{"formula": "amorphous InGaZnO4 of low density (4.75 g/cm³)", "case": "O atom (bonded to 2 In and 1 Ga; 2.96 Å from the defect) at an O vacancy (charge 0; the missing O was bonded to 1 In, 1 Ga and 1 Zn; nearest metals In at 1.7 Å, Ga at 1.7 Å, Zn at 2.4 Å, Ga at 3.0 Å and Zn at 3.7 Å)", "xc": "r2SCAN", "remark": "not checked against measurements; a learned potential made the glass; with the core hole its sign may differ", "initial-state O 1s binding-energy shift (relative to its element's mean in the defect-free film) [eV]": 0.04, "initial-state O 1s binding-energy shift (relative to the same atom without the defect) [eV]": -0.05}